Calculated properties

crystal; space group; functional; result
GePH; Cmc21; r2SCAN+rVV10 shifted to the HSE06 gap; "computed onset energy in excess of the band gap Eg 0.20 eV; absorption threshold for vertical transitions at α = 10 μm⁻¹ 2.95 eV; direct absorption coefficient at 589 nm 0.54 per μm; ideal PCE at 0.5 μm absorber thickness (direct transitions only) 17.1 %"
Bi2Ir2Y7; #44; r2SCAN; "Bi 6p electron count per atom (filled states) 3.9; bismuth 6p band centre (filled states only, Fermi level at zero) -2.45 eV"
Ac2ZnTiO6; P4mm; r2SCAN; CBM effective mass 3.30 m_0
Cs2LiNp3O12; #166; r2SCAN shifted to the HSE06 gap + SOC; "ordinary index no at 589 nm (E ⊥ c) 2.32; index of refraction for c-polarized light (589 nm) 2.05"
AlGaLa2Ni4; #164; r2SCAN; "ε′(633 nm) -2.2; imaginary permittivity ε″ at 633 nm 18"
Ni9PrSi2; #141; r2SCAN; "interband imaginary permittivity ε″ at 0.5 eV 88; interband imaginary permittivity ε″ at 0.75 eV 72; interband imaginary permittivity ε″ at 1 eV 58; interband imaginary permittivity ε″ at 1.25 eV 46; interband imaginary permittivity ε″ at 1.5 eV 38; interband imaginary permittivity ε″ at 2 eV 23"
UH8C14O6; C2/m; r2SCAN+rVV10; "energy above the hull (EAH) 191 meV per atom; crystal binding energy relative to isolated atoms 5.80 eV/atom; D_calc 2.63 g/cc; ΔHf (incl. SOC) -0.638 eV/atom"
BBaGe2Ru2; #123; r2SCAN; ρλ along the worst axis 36.4 ×10⁻¹⁶ Ω m²